At the CHGNet 0.3.0 (machine-learned potential) level, CaBi<sub>2</sub>O<sub>4</sub> (calcium bismuth oxide) (No. 12) shows a volume per atom of 17.6 A^3/atom.
At the DFT-LDA level, Sb2Se2ICl (C2/m) shows a volume per atom of 28.8 A^3/atom.
According to N12, intermetallic MnFeAgAl<sub>3</sub> (No. 139) has an electronic DOS in a window of about ±0.4 eV centered on the Fermi energy of 0.762 states/eV per atom, a degree of spin polarisation around E<sub>F</sub> of -57.70 % and a maximum atom-resolved spin moment of 1.390 μ_B.
According to RPA@r2SCAN, SrZrO<sub>2</sub>S (No. 99) has a formation energy of -3.12 eV per atom.
According to HSE06 hybrid DFT, KZn2Cd2As3 (potassium zinc cadmium arsenide) (R-3m) (remark: doubtful: it includes the strain energy of another functional's geometry) has a formation energy of -0.31 eV per atom.
According to HSE06 hybrid DFT, intermetallic TiV<sub>4</sub>W (No. 216) has a computed energy gap of 0.00 eV.
According to GGA-PBEsol, KLi<sub>2</sub>SbS<sub>4</sub> (No. 121) has a total (electronic + ionic) dielectric constant of 8.0.
At the GGA-PBEsol level, InAl<sub>2</sub>NAs<sub>2</sub> (No. 156) (+1.5% biaxial strain in the (0001) plane) shows an E<sub>strained</sub> − E<sub>unstrained</sub> of 4.513 meV atom⁻¹ and a ⟨σ<sub>∥</sub>⟩ (tension positive) of 2.438 GPa.